First-principles data

| Formula | Space group | Functional | Result |
|---|---|---|---|
| beryllium perrhenate (BeRe2O8) | P-3m1 | r2SCAN + spin-orbit coupling | spin splitting ΔEVB 0.00 meV; valence-band spin-splitting constant 0.00 eV Å; spin splitting of the conduction band 0.00 meV; coefficient α of the linear-in-k spin splitting in the conduction band 0.00 eV Å |
| Y3AuO6 | P-1 | DFT-r2SCAN | single-crystal elastic constant C11 240 GPa; single-crystal elastic constant C12 104 GPa; single-crystal elastic constant C13 118 GPa; single-crystal elastic constant C22 336 GPa; single-crystal elastic constant C23 96.6 GPa; single-crystal elastic constant C33 210 GPa |
| Rh3Te8 (rhodium telluride) | R-3 | r2SCAN+rVV10 | reflectance at 450 nm 53 %; reflectance at 550 nm 50 %; reflectance at 633 nm 50 %; reflectance at 650 nm 50 % |
| Hf-Ga-Al compound Hf6Ga2Al | P-62m | DFT-r2SCAN | V/N 20.0 Å³ per atom |
| Y-Ir compound Y2Ir7 | R-3m | DFT-r2SCAN | interband part of Im ε(ω) at a photon energy of 0.5 eV 143; interband part of Im ε(ω) at a photon energy of 0.75 eV 73; interband part of Im ε(ω) at a photon energy of 1 eV 57; interband part of Im ε(ω) at a photon energy of 1.25 eV 47; interband part of Im ε(ω) at a photon energy of 1.5 eV 41; interband part of Im ε(ω) at a photon energy of 2 eV 31 |
| RbSr2Cr2F11 (rubidium strontium chromium fluoride) | I4/mmm | r2SCAN+U | distance between the nearest chromium and fluorine atoms 1.88 angstrom; distance between the nearest strontium and fluorine atoms 2.64 angstrom; distance between the nearest rubidium and fluorine atoms 2.98 angstrom |
| Sr-Pd-Cu-In compound SrPd4CuIn2 | R-3m | DFT-r2SCAN | distance between the nearest palladium and copper atoms 2.50 angstrom; distance between the nearest palladium and indium atoms 2.68 angstrom; distance between the nearest strontium and palladium atoms 3.25 angstrom |
| Sm3Cu4Ge4 (samarium copper germanide) | Immm | DFT-r2SCAN | CIELAB lightness L* 73; a* 2; CIELAB yellow-blue coordinate b* -2; C* 3 |